{"formula": "(010)-oriented monoclinic InPt2Ba2 surface", "sg": "C2/c", "case": "9.3 Å thin film", "xc": "r²SCAN+SOC", "electronic density of states near the Fermi level (within about 0.2 eV) [states/eV per atom]": 0.511}
{"formula": "V4N3", "sg": "I4/mmm", "case": "(100) surface, 8.1 Å film", "xc": "r2SCAN", "electronic density of states near the Fermi level (within about 0.2 eV) [states/eV per atom]": 0.657}
{"formula": "tetragonal Al2Cu2Co", "sg": "I4mm", "xc": "PBEsol", "electronic density of states near the Fermi level (within about 0.2 eV) [states/eV per atom]": 0.436, "spin polarisation near the Fermi level [%]": 10.88, "maximum site-projected spin moment [Bohr magnetons]": 0.382}
{"formula": "AlCa2F8", "case": "slab model of the (100) surface, ≈13-Å-thick layer, indices in the ordered crystal's lattice basis", "xc": "HISS", "electronic density of states near the Fermi level (within about 0.2 eV) [states/eV per atom]": 0.425}
{"formula": "Zr4Mg3", "case": "slab model of the (101) surface, ~9 Å slab cut parallel to {771} of the cubic parent structure, with In occupying the outermost Mg sites", "xc": "PBEsol", "electronic density of states near the Fermi level (within about 0.2 eV) [states/eV per atom]": 1.023}
{"formula": "(100)-oriented orthorhombic iron monoboride surface", "sg": "Cmcm", "case": "7.1 Å thin film", "xc": "HSE06", "electronic density of states near the Fermi level (within about 0.2 eV) [states/eV per atom]": 0.212, "spin polarisation near the Fermi level [%]": -7.21, "maximum site-projected spin moment [Bohr magnetons]": 2.719}
{"formula": "rhombohedral SnAsTe3", "sg": "R3m", "xc": "rVV10", "electronic density of states near the Fermi level (within about 0.2 eV) [states/eV per atom]": 0.560}
{"formula": "(010)-oriented monoclinic Bi2Rh2Sr surface", "sg": "P2_1/m", "case": "4.7 Å thin film", "xc": "PBEsol", "electronic density of states near the Fermi level (within about 0.2 eV) [states/eV per atom]": 0.572}
{"formula": "tetragonal Nb7Ti", "sg": "I4/mmm", "xc": "HSEsol", "electronic density of states near the Fermi level (within about 0.2 eV) [states/eV per atom]": 1.294}
{"formula": "(110)-oriented tetragonal NiCo2Fe2 surface", "sg": "I4mm", "case": "5.2 Å thin film", "xc": "PBEsol", "electronic density of states near the Fermi level (within about 0.2 eV) [states/eV per atom]": 1.235, "spin polarisation near the Fermi level [%]": -70.05, "maximum site-projected spin moment [Bohr magnetons]": 2.908}
{"formula": "LaYRhCu", "sg": "F-43m", "case": "(110) surface, 4.9 Å film", "xc": "HSE06", "remark": "doubtful", "electronic density of states near the Fermi level (within about 0.2 eV) [states/eV per atom]": 0.645}
{"formula": "CaAu2GaAl", "case": "(100) film, about 8 Å thick, with Zn for the outermost Al", "xc": "HSEsol+SOC", "electronic density of states near the Fermi level (within about 0.2 eV) [states/eV per atom]": 0.426}
{"formula": "(110)-oriented tetragonal Au2PtMg3 surface", "sg": "P4/mmm", "case": "4.5 Å thin film", "xc": "HSE06", "remark": "doubtful", "electronic density of states near the Fermi level (within about 0.2 eV) [states/eV per atom]": 0.419}
{"formula": "(010)-oriented orthorhombic CrTi2CN2 surface", "sg": "Immm", "case": "8.3 Å thin film", "xc": "r2SCAN", "electronic density of states near the Fermi level (within about 0.2 eV) [states/eV per atom]": 0.274, "spin polarisation near the Fermi level [%]": 17.57, "maximum site-projected spin moment [Bohr magnetons]": 2.628}
{"formula": "InPdMg3", "case": "slab model of the (001) surface, thickness: approx. 9 Å, indexing: ordered cell, substitution: Tl for outermost In", "xc": "r2SCAN", "remark": "doubtful", "electronic density of states near the Fermi level (within about 0.2 eV) [states/eV per atom]": 0.504}
{"formula": "(101)-oriented tetragonal Nb2Si surface", "sg": "I4/mcm", "case": "9.8 Å thin film", "xc": "r²SCAN+SOC", "electronic density of states near the Fermi level (within about 0.2 eV) [states/eV per atom]": 0.782}
{"formula": "(10-10)-oriented hexagonal Sn2In3RhSc3 surface", "sg": "P-62m", "case": "6.3 Å thin film", "xc": "HISS", "electronic density of states near the Fermi level (within about 0.2 eV) [states/eV per atom]": 0.566}
{"formula": "trigonal Sn4CuAu2Co", "sg": "P3m1", "xc": "HSE06", "electronic density of states near the Fermi level (within about 0.2 eV) [states/eV per atom]": 0.323}
{"formula": "(110)-oriented cubic BiInAg surface", "sg": "F-43m", "case": "4.8 Å thin film", "xc": "LDA", "remark": "doubtful", "electronic density of states near the Fermi level (within about 0.2 eV) [states/eV per atom]": 0.570}
{"formula": "tetragonal CrHf2Si2", "sg": "P4/mbm", "xc": "SOGGA", "electronic density of states near the Fermi level (within about 0.2 eV) [states/eV per atom]": 0.494}
{"formula": "(100)-oriented tetragonal GaIr2Ta surface", "sg": "I4/mmm", "case": "6.0 Å thin film", "xc": "rMS-RPBEl", "remark": "doubtful: the cell isn't fully relaxed", "electronic density of states near the Fermi level (within about 0.2 eV) [states/eV per atom]": 0.881}
{"formula": "GaZr2Y", "case": "slab model of the (110) surface, thickness: approx. 8 Å, indexing: ordered cell, substitution: Ti for outermost Zr", "xc": "HSE06", "electronic density of states near the Fermi level (within about 0.2 eV) [states/eV per atom]": 0.557, "spin polarisation near the Fermi level [%]": 13.46, "maximum site-projected spin moment [Bohr magnetons]": 1.194}
{"formula": "Nb2ZrC2", "case": "slab model of the (100) surface, ≈10-Å-thick layer, indices in the ordered crystal's lattice basis", "xc": "PBEsol", "electronic density of states near the Fermi level (within about 0.2 eV) [states/eV per atom]": 0.447}
{"formula": "orthorhombic calcium ferrate(IV)", "case": "(100)-oriented surface, 10.5 Å thin film", "xc": "PBEsol", "electronic density of states near the Fermi level (within about 0.2 eV) [states/eV per atom]": 0.271, "spin polarisation near the Fermi level [%]": -54.51, "maximum site-projected spin moment [Bohr magnetons]": 2.523}
{"formula": "(010)-oriented monoclinic Sc5S6 surface", "sg": "C2/m", "case": "5.4 Å thin film", "xc": "vdW-DF3-opt2", "electronic density of states near the Fermi level (within about 0.2 eV) [states/eV per atom]": 0.469}
{"formula": "(110)-oriented tetragonal La5Mg4Ca surface", "sg": "P4/mmm", "case": "5.6 Å thin film", "xc": "HISS", "electronic density of states near the Fermi level (within about 0.2 eV) [states/eV per atom]": 0.881}
{"formula": "(100)-oriented tetragonal Ni2HfB2 surface", "sg": "I4/mmm", "case": "10.2 Å thin film", "xc": "PBEsol", "electronic density of states near the Fermi level (within about 0.2 eV) [states/eV per atom]": 0.759}
{"formula": "(0001)-oriented hexagonal Ni3Nb surface", "sg": "P6_3/mmc", "case": "8.5 Å thin film", "xc": "PBEsol", "electronic density of states near the Fermi level (within about 0.2 eV) [states/eV per atom]": 0.695}
{"formula": "rhombohedral Ni4Pt2Co", "sg": "R3m", "xc": "LDA", "electronic density of states near the Fermi level (within about 0.2 eV) [states/eV per atom]": 1.509, "spin polarisation near the Fermi level [%]": -72.51, "maximum site-projected spin moment [Bohr magnetons]": 1.765}
{"formula": "trigonal Ta3HfC2As2", "sg": "P3m1", "xc": "PBEsol", "electronic density of states near the Fermi level (within about 0.2 eV) [states/eV per atom]": 0.250, "Hill shear modulus [GPa]": 141.2, "polycrystalline Young's modulus (Hill) [GPa]": 349.9, "elastic stiffness constant C11 [GPa]": 368.6, "elastic stiffness constant C12 [GPa]": 121.5, "elastic stiffness constant C13 [GPa]": 163.6}
{"formula": "Fe2Pd6Au", "sg": "Fmmm", "case": "(010) surface, 11.4 Å film", "xc": "PBEsol", "electronic density of states near the Fermi level (within about 0.2 eV) [states/eV per atom]": 0.817, "spin polarisation near the Fermi level [%]": -55.89, "maximum site-projected spin moment [Bohr magnetons]": 3.208}
{"formula": "tetragonal AgDySb2", "sg": "P4/nmm", "xc": "PBEsol", "remark": "doubtful", "electronic density of states near the Fermi level (within about 0.2 eV) [states/eV per atom]": 1.972}